Calculated properties

ordered Hf₀.₅Ti₀.₅I₄ (C2); MACE-MPA-0+D3(BJ) (machine-learned potential); lowest optical phonon at the zone centre (negative if imaginary) 25.69 cm⁻¹